When LaRu$_2$NiGa$_4$ (No. 166) is calculated with SevenNet-l3i5 (machine-learned potential), the volume is 17.0 Å³/atom.

When HgZnSe$_2$ (No. 33) is calculated with Stillinger-Weber (force field), the volume is 25.3 Å³/atom.